{"compound": "Sr2PdAu4Ga3", "space_group": "P-4m2", "method": "r2SCAN meta-GGA", "reflectance at 450 nm [%]": 61, "reflectance at 550 nm [%]": 64, "reflectance at 633 nm [%]": 65, "reflectance at 650 nm [%]": 66}
{"compound": "FrLuSe2", "space_group": "No. 166", "method": "r2SCAN+rVV10 shifted to the HSE06 gap", "refractive index in the long-wavelength limit": 2.35, "optical dielectric constant": 5.52, "n at 589 nm": 2.50, "optical anisotropy Δn in the long-wavelength limit": 0.036, "birefringence at 589 nm": 0.039, "energy at which direct absorption first reaches 1 per micrometre [eV]": 2.92}
{"compound": "TiVWAl", "space_group": "No. 216", "method": "r2SCAN meta-GGA", "Bader partial charge averaged over Ti sites [e]": 1.12, "Bader partial charge averaged over V sites [e]": 0.53, "Bader partial charge averaged over W sites [e]": -1.70, "Bader partial charge averaged over Al sites [e]": 0.05}
{"compound": "C12H24Si3", "space_group": "No. 43", "method": "r2SCAN+rVV10", "theoretical smallest direct gap [eV]": 5.02}
{"compound": "Ca3V2Cu2P4", "space_group": "No. 164", "method": "r2SCAN meta-GGA", "occupation n_3d per V atom": 3.9, "centre of gravity of the occupied V 3d states with respect to the Fermi energy [eV]": -1.83, "occupation n_3d per Cu atom": 9.8, "centre of gravity of the occupied Cu 3d states with respect to the Fermi energy [eV]": -3.57, "occupation n_3p per P atom": 4.5, "centre of gravity of the occupied P 3p states with respect to the Fermi energy [eV]": -3.44}
{"compound": "Li4CeO4", "space_group": "No. 63", "method": "r2SCAN meta-GGA", "minimum Li–O interatomic distance [Å]": 1.88, "minimum Ce–O interatomic distance [Å]": 2.13}
{"compound": "SrLa4Pt4", "space_group": "No. 87", "method": "r2SCAN meta-GGA", "La NQCC (absolute value) [MHz]": 26.2, "highest nuclear quadrupole resonance frequency of lanthanum [MHz]": 5.61}
{"compound": "Fe3Si", "space_group": "No. 221", "method": "r2SCAN meta-GGA", "colour parameter L*": 84, "a*": -3, "yellowness (b*)": 10, "C* (CIELAB color)": 11}